{"formula": "LaMo₂Si₂C", "sg": "P4/mmm", "xc": "r2SCAN meta-GGA", "V/N [A^3/atom]": 16}